Simulation summary

Compound, Space group, Functional, Onset of direct absorption at 1 per μm [eV], Theoretical onset above band gap [eV], Onset of direct absorption at 10 per μm [eV], Direct absorption at 589 nm [per μm], Efficiency of an ideal solar cell 0.5 μm thick by direct absorption [%]
K2LiCoH6, P-3m1, r2SCAN shifted to the HSE06 gap, 4.75, 0.23, 6.50, 0.00, 0.0